DFT results

Q: What does PBEsol give for YCo5 in P6/mmm?
A: The net moment is 1.14 μB per atom.
Measurements on YCo5 (P6/mmm) find a saturation moment per atom of 1.38 μB (average per Co atom).

Q: What does r2SCAN give for NiLa2SiO6 in P4/mmm (remark: not the ground state)?
A: The net moment is 0.17 μB per atom.